{"compound": "TiN(111), with a full layer of O in the places of the next N, and H on one O in three, carrying the product of O-H* + Ru(tmm)(CO)3 → O-Ru(CO)3(tmm·H)*", "system": "reaction Ru(CO)3(tmm·H)* + H2 → RuH(CO)3(tmm·H)* + H* (with that H on an atom that held the fragment), 0.93 nm² supercell", "method": "rev-vdW-DF2//r2SCAN+rVV10", "remark": "not checked against measurements; from a constrained structure, not a true saddle; the precursor's own reaction is doubtful; the reference surface relaxed to a lower form", "ΔE‡ (from the adsorbed state) [eV]": 0.55, "TS energy relative to separated reactants [eV]": 0.44}
{"compound": "clean tungsten (110) surface", "system": "reaction [C5H14NSi]* + Si(OH)(OtBu)3 → OH* + [C5H14NSi]Si(OtBu)3* (Si(OH)(OtBu)3 = tris(tert-butoxy)(hydroxy)silane) at a full inhibitor layer of (dimethylamino)trimethylsilane (bound by SiMe3(NMe2) → SiC5H14N* + ½ H2; 2.0 per nm²), 1.48 nm² supercell", "method": "r2SCAN+rVV10", "remark": "not checked against measurements; from a constrained structure, not a true saddle", "TS energy relative to separated reactants [eV]": 3.71, "ΔE‡ (from the adsorbed state) [eV]": 4.56}
{"compound": "amorphous HfO2 surface with an OH density of 6.7 nm⁻² and chemisorbed O-Ru(C6H6)(chd·H)* formed when Ru(C6H6)(chd) reacts at O-H* with H transferred to the chd ligand", "system": "reaction Ru(C6H6)(chd·H)* + H2 → Ru(chd·H)(H2)* + C6H6 (with the co-reactant's H-H bond parted), 1.19 nm² supercell", "method": "r2SCAN+rVV10", "remark": "not checked against measurements; a lower path may exist; a structure isn't fully relaxed; one patch of a glass that a learned potential made; the saddle may be that of another motion", "ΔE‡ (from the adsorbed state) [eV]": 1.43, "TS energy relative to separated reactants [eV]": 1.30}
{"compound": "clean copper (111) surface", "system": "reaction Ru(tmm)(CO)3 → C7H5O3Ru* + H* (by C-H scission; Ru(tmm)(CO)3 = tricarbonyl(trimethylenemethane)ruthenium), 0.88 nm² supercell", "method": "optB88-vdW//r2SCAN+rVV10", "remark": "not checked against measurements", "adsorbed-product state energy with respect to the isolated reactants [eV]": 0.21}
{"compound": "clean ruthenium (0001) surface", "system": "reaction Hf(NMe2)4 → Hf(NMe2)3* + NMe2* (Hf(NMe2)4 = tetrakis(dimethylamido)hafnium) at a full inhibitor layer of 1,2-ethanedithiol (bound by ethanedithiol → C2H5S2* + ½ H2; 3.2 per nm²), less one molecule per cell,, 1.57 nm² periodic slab, gas held at 10 Pa", "method": "transition-state theory on rev-vdW-DF2//r2SCAN+rVV10", "remark": "not checked against measurements; an unconfirmed saddle; the inhibitors move aside, over an unknown barrier; with estimated vibrations", "decadic logarithm of the rate coefficient in s⁻¹ for reaction out of the adsorbed state at 250 °C": -1.3}
{"compound": "amorphous SiO2 with 4.1 OH per nm²", "system": "reaction O-H* + Ru(EtCp)2 → O-Ru(EtCp)* + EtCpH (Ru(EtCp)2 = bis(ethylcyclopentadienyl)ruthenium) at a full inhibitor layer of 1,2,4-triazole (bound by triazole + OH* → C2H2N3* + H2O; 3.4 per nm²), less one molecule per cell,, 1.45 nm² cell, gas at 10 Pa", "method": "transition-state theory on optB88-vdW//r2SCAN+rVV10", "remark": "not checked against measurements; one patch of a glass that a learned potential made; the slab has a lower form; with estimated vibrations", "log₁₀ of the net reaction rate per surface site (s⁻¹) at 150 °C, side reactions ignored": -14.3}
{"compound": "amorphous Si2N2O with 1.7 NH2, 3.4 OH and 3.4 NH per nm²", "system": "reaction O-H* + Ru(EtCp)2 → O-Ru(EtCp)* + EtCpH (Ru(EtCp)2 = bis(ethylcyclopentadienyl)ruthenium) at a full inhibitor layer of (dimethylamino)trimethylsilane (bound by SiMe3(NMe2) + H* → SiC3H9* + C2H7N; 2.5 per nm²), less one molecule per cell,, 1.18 nm² cell, gas at 10 Pa", "method": "transition-state theory on optB88-vdW//r2SCAN+rVV10", "remark": "not checked against measurements; its edge-sharing tetrahedra may be unusually reactive; one patch of a glass that a learned potential made; the slab has a lower form; with estimated vibrations", "E_a(from adsorbed state, 250 °C) in the Arrhenius rate law [eV]": 2.48, "decadic logarithm of the rate coefficient in s⁻¹ for reaction out of the adsorbed state at 250 °C": -11.1, "log10 k_r (reverse reaction, k_r in s⁻¹) at 250 °C": 8.9, "decadic logarithm of the reaction probability per incident molecule at 250 °C": -21.0}
{"compound": "Si(110), with one H on each top Si atom", "system": "bis(cyclopentadienyl)ruthenium adsorbed, 1.25 nm² cell", "method": "r2SCAN+rVV10", "remark": "not checked against measurements", "E_ads of the molecule (negative = bound) [eV]": -0.42}
{"compound": "amorphous WO3 with 4.1 OH per nm² (a model of tungsten's native oxide)", "system": "MoCl5 adsorbed on a full inhibitor layer of 3-hexyne (bound by hexyne + H* → C6H11*; 2.7 per nm²), 1.46 nm² cell, gas at 10 Pa", "method": "transition-state theory on optB88-vdW//r2SCAN+rVV10", "remark": "not checked against measurements; one patch of a glass that a learned potential made; with estimated vibrations", "log10 of the fractional coverage of physisorbed or chemisorbed intact molecules in equilibrium with the gas at 400 °C, not counting reactions": -6.4}
{"compound": "MoOF4-reacted amorphous MoO3 (4.1 OH/nm², molybdenum native-oxide model), i.e. after O-H* + MoOF4 → O-MoOF3* + HF", "system": "reaction MoOF3* + H2 → MoHOF2* + HF, 1.46 nm² supercell", "method": "rev-vdW-DF2//r2SCAN+rVV10", "remark": "not checked against measurements; from a constrained structure, not a true saddle; one patch of a glass that a learned potential made; the precursor's own reaction is doubtful", "TS energy relative to separated reactants [eV]": 1.35}
{"compound": "amorphous InGaZnO4 surface bearing 6.9 OH groups per nm²", "system": "RuO4 adsorbed, 1.16 nm² supercell", "method": "r2SCAN+rVV10", "remark": "one patch of a glass that a learned potential made; the slab has a lower form", "shift in the slab cell's dipole moment caused by adsorption (positive end towards vacuum counted as positive) [e Å]": -0.02, "zero-point energy correction to the adsorption energy [eV]": 0.05, "entropy change upon adsorption within the harmonic approximation, T = 250 °C, p = 1 bar [J/(mol K)]": -170}